First-principles data

[r²SCAN ΔSCF on r²SCAN+rVV10 geometries] clean (110) surface of RuAl, surface Ru atom (bonded to 6 Al and 4 Ru, and to N and O of the adsorbate; level with the adsorbate-free surface's top heavy atom) beside reacted NO (split into N (on Al and Ru) and O (on Al and Ru)), surface coverage 1.00 nm⁻² (remark: its lab check passed, but had no case like this; other products may be lower): core-level Ru 3d5/2 binding-energy shift (relative to the substrate's own line) = 0.72 eV, initial-state part of the Ru 3d5/2 shift (relative to the substrate's own line) = 0.82 eV, final-state (screening) part of the Ru 3d5/2 shift (relative to the substrate's own line) = -0.10 eV